Simulation summary

NaCd4P3 (No. 166) was studied in r²SCAN, where its enthalpy of formation equals -0.27 eV/atom.

GdCuAl3 (No. 107) was studied in r²SCAN, where its enthalpy of formation equals -0.48 eV/atom.

Within r²SCAN+U, MoF3 (No. 148) is found to have an enthalpy of formation of -2.68 eV/atom.

Within r²SCAN, KFeIO6 (No. 149) is found to have an enthalpy of formation of -1.02 eV/atom.

Cr3O8 (No. 58) was studied in r²SCAN+U, where its enthalpy of formation equals -1.65 eV/atom.

TlBeCl4 (No. 147) was studied in rev-vdW-DF2, where its enthalpy of formation equals -1.24 eV/atom.

Within r²SCAN, RbMgBe3F9 (No. 146) is found to have an enthalpy of formation of -3.55 eV/atom.

Within r²SCAN+U, CsFeF4 (P4/mbm) is found to have an enthalpy of formation of -2.85 eV/atom.

Cu5Ni2O7 (No. 12) was studied in r²SCAN, where its enthalpy of formation equals -0.83 eV/atom.

Within PBE, NbCrAs (No. 62) is found to have an enthalpy of formation of -0.36 eV/atom.

Within r²SCAN, Mg2CrPt3 (P4/mmm) is found to have an enthalpy of formation of -0.72 eV/atom.

Within PBE, RbBaVSe4 (No. 11) is found to have an enthalpy of formation of -1.27 eV/atom.